Simulation summary

Within DFT (r2SCAN), an O atom (bonded to 1 In, 1 Ga and 1 Zn; 2.49 Å from the defect) at interstitial H (charge -1; as H on metal; nearest metals In at 1.7 Å, Ga at 2.4 Å, In at 2.6 Å, In at 3.1 Å and In at 3.2 Å) in a-InGaZnO4 (remark: not checked against measurements; a learned potential made the glass; usually not the lowest form at this charge; without the cell's charged background, about 0.2 eV higher per unit of positive charge; with the core hole its sign may differ) is found to have an O 1s XPS binding energy shift (initial-state approximation) referenced to the mean of all O sites in the defect-free film of -0.48 eV and an initial-state chemical shift of the O 1s XPS binding energy from the same atom's defect-free value of -0.66 eV.